First-principles data

- Cu5AlP (space group P4/mmm), Se substituting for P, 1 in 4: r2SCAN+SOC density of states within about 0.4 eV of the Fermi level 0.310 states/eV per atom
- alpha″-Fe8N: r2SCAN density of states within about 0.4 eV of the Fermi level 0.446 states/eV per atom, spin polarisation near the Fermi level -24.63 %, largest spin moment on one atom 2.923 μB [experiment: ordered moment 2.8 μB (α'', powder, for Fe, 298 K, average over Fe sites, approximate, neutron diffraction)]
- Sc6Au5Ag, (010) film, about 7 Å thick ({110} on the underlying cubic axes), with Pd for the outermost Au: mBEEF (remark: doubtful) density of states within about 0.2 eV of the Fermi level 0.584 states/eV per atom
- orthorhombic potassium platinum antimonide (K2PtSb2) (space group Cmcm): PBEsol (remark: without LO-TO splitting) highest zone-center phonon 215 cm-1
- hexagonal molybdenum gallium carbide (Mo2Ga2C) (space group P63/mmc), Zn_Mo, 1-in-16 replacement: HSE06 density of states within about 0.4 eV of the Fermi level 0.255 states/eV per atom
- monoclinic Ca-Au-Sn compound Ca3Au9Sn2 (space group C2/m), Sc_Ca (18-fold site), 1-in-6 replacement: r2SCAN density of states within about 0.4 eV of the Fermi level 0.374 states/eV per atom
- tetragonal Cr-Rh compound Cr8Rh (space group I4/mmm), (101)-oriented surface, 8.1 Å thick film: PET-OMat-S (machine-learned potential) surface energy 2.9 J/m2
- Fe-Zn compound Fe4Zn3, thin (001)-oriented layer, approximately 10 Å thick, {100} in cubic notation: SCAN+rVV10 density of states within about 0.2 eV of the Fermi level 0.619 states/eV per atom, spin polarisation near the Fermi level -35.87 %, largest spin moment on one atom 2.541 μB
- Ru2Ir9Co (space group P4/mmm), Rh substituting for Co, 1 in 4: r2SCAN density of states within about 0.4 eV of the Fermi level 0.856 states/eV per atom, spin polarisation near the Fermi level -3.21 %
- rhombohedral francium osmium fluoride (FrOsF6) (space group R-3), v_F^×, pure-element reservoirs, 24-atom supercell: PBEsol formation energy 4.4 eV
- monoclinic In4S4Si (space group Cc), Mg_In (site 3 of 4), 1-in-16 replacement: PBEsol computed gap between filled and empty levels 0.000 eV
- trigonal Zr-Ti-V compound ZrTi3V8 (space group P3m1), Hf_V (site 1 of 4), 1-in-24 replacement: PBEsol substitution energy 0.8 eV
- monoclinic Co4GeMn4Si3 (space group Pm): r2SCAN (remark: doubtful: the average over energy may be far from the value at the Fermi level itself, and can even change the other way) density of states within about 0.4 eV of the Fermi level 0.313 states/eV per atom
- lanthanum stannate pyrochlore, Ti_La, 1-in-8 replacement: r2SCAN+D3(BJ)-ATM net spin moment of the cell 1 μB, largest spin moment on one atom 0.734 μB
- tetragonal Ba2BrF2I (space group P4mm), H_i^×, supercell of 24 atoms: HSE06 largest shift of a host atom 0.137 Å
- 4Hb-tantalum diselenide (space group P63/mmc), Fe_Ta (site 2 of 2), 1-in-12 replacement: r2SCAN+rVV10 density of states within about 0.4 eV of the Fermi level 0.414 states/eV per atom